{"formula": "CrFeB3", "sg": "Cmcm", "xc": "r²SCAN", "largest sphere-integrated spin magnetic moment [μB]": 1.70}
{"formula": "orthorhombic FeHf₂Zr", "sg": "Cmcm", "xc": "r²SCAN", "largest sphere-integrated spin magnetic moment [μB]": 1.64}
{"formula": "Mn3C2", "sg": "Pnma", "xc": "r²SCAN", "largest sphere-integrated spin magnetic moment [μB]": 2.71, "altermagnetic stabilisation energy, min E_other − min EAM [meV per magnetic atom]": -19}
{"formula": "tetragonal CrPdRh₂", "sg": "P4/mmm", "xc": "r²SCAN", "largest sphere-integrated spin magnetic moment [μB]": 2.53}
{"formula": "trigonal CaY₂", "sg": "P-3m1", "xc": "r²SCAN", "largest sphere-integrated spin magnetic moment [μB]": 0.09}
{"formula": "CaMnF6", "sg": "C2/m", "xc": "r²SCAN+U", "largest sphere-integrated spin magnetic moment [μB]": 2.49}
{"formula": "trigonal CrI₆Sc", "sg": "P-31m", "xc": "r²SCAN+U+rVV10", "largest sphere-integrated spin magnetic moment [μB]": 3.18}
{"formula": "Ba4YFe3O12", "sg": "P-1", "xc": "r²SCAN+U", "largest sphere-integrated spin magnetic moment [μB]": 3.17}
{"formula": "NaPdNpSe3", "sg": "P21/m", "xc": "r²SCAN+rVV10", "largest sphere-integrated spin magnetic moment [μB]": 3.14}
{"formula": "orthorhombic CoGaY", "sg": "Pnma", "xc": "r²SCAN", "largest sphere-integrated spin magnetic moment [μB]": 1.48, "avg. spin splitting (VBM − 1 eV to VBM) [eV]": 0.046, "average spin splitting in the lowest 1 eV of unoccupied states [eV]": 0.053, "largest transport spin polarization [%]": 16, "altermagnetic stabilisation energy, min E_other − min EAM [meV per magnetic atom]": 12}
{"formula": "tetragonal Co₂InZr₂", "sg": "P4/mbm", "xc": "r²SCAN", "largest sphere-integrated spin magnetic moment [μB]": 1.40, "avg. spin splitting (VBM − 1 eV to VBM) [eV]": 0.060, "average spin splitting in the lowest 1 eV of unoccupied states [eV]": 0.071, "largest transport spin polarization [%]": 9, "altermagnetic stabilisation energy, min E_other − min EAM [meV per magnetic atom]": 16}
{"formula": "cubic AlCr₄LiS₈", "sg": "F-43m", "xc": "r²SCAN", "largest sphere-integrated spin magnetic moment [μB]": 2.74, "altermagnetic stabilisation energy, min E_other − min EAM [meV per magnetic atom]": -34}
{"formula": "orthorhombic Ba₂InSe₅Zr", "sg": "Cmc2₁", "xc": "r²SCAN+rVV10", "largest sphere-integrated spin magnetic moment [μB]": 0.36, "altermagnetic stabilisation energy, min E_other − min EAM [meV per magnetic atom]": -18}
{"formula": "monoclinic C₃Cr₂Ga₃Sc₄", "sg": "C2/c", "xc": "r²SCAN", "largest sphere-integrated spin magnetic moment [μB]": 1.25, "altermagnetic stabilisation energy, min E_other − min EAM [meV per magnetic atom]": -3.4}
{"formula": "Cs2AgCuF6", "sg": "I4/mmm", "xc": "r²SCAN+U", "largest sphere-integrated spin magnetic moment [μB]": 0.78}
{"formula": "monoclinic Mg₂O₈Ta₂Ti", "sg": "C2/c", "xc": "r²SCAN+U", "largest sphere-integrated spin magnetic moment [μB]": 1.30}
{"formula": "trigonal EuIr₂P₂", "sg": "P3₂21", "xc": "r²SCAN", "largest sphere-integrated spin magnetic moment [μB]": 6.75}
{"formula": "orthorhombic Ir₅MnTi₆", "sg": "Cmmm", "xc": "r²SCAN", "largest sphere-integrated spin magnetic moment [μB]": 0.95}
{"formula": "orthorhombic MgMn₃Rh₄", "sg": "Pmmm", "xc": "r²SCAN", "largest sphere-integrated spin magnetic moment [μB]": 3.80}
{"formula": "NaCl-type BiGd", "xc": "r²SCAN+rVV10", "largest sphere-integrated spin magnetic moment [μB]": 7.10}
{"formula": "tetragonal Al₂Ni₃V", "sg": "P4/mmm", "xc": "r²SCAN", "largest sphere-integrated spin magnetic moment [μB]": 1.29}
{"formula": "cubic As₄Cu₃F₆O₆", "sg": "I23", "xc": "r²SCAN+U", "largest sphere-integrated spin magnetic moment [μB]": 0.78}
{"formula": "monoclinic Hf₂Te₄V", "sg": "C2/m", "xc": "r²SCAN+rVV10", "largest sphere-integrated spin magnetic moment [μB]": 2.32}
{"formula": "monoclinic AgSc₅", "sg": "Cm", "xc": "r²SCAN", "largest sphere-integrated spin magnetic moment [μB]": 0.41}